First-principles data

When N2O adsorbed on fluorinated bixbyite In2O3(111), with 10.1 F per nm² (coverage 0.56 per nm², intact) is calculated with r2SCAN+rVV10 (remark: one of several forms of this termination), the length of the shortest adsorbate-to-surface O-In bond is 2.46 Å, the largest change in N-O bond length on adsorption is 0.016 Å and the largest adsorption-induced change in N-N bond length is -0.008 Å.
We ran r2SCAN+rVV10 on OH on clean InP(110) (coverage 0.68 per nm², intact) and found that its length of the shortest adsorbate-to-surface O-In bond is 2.20 Å and its largest change in O-H bond length on adsorption is 0.000 Å.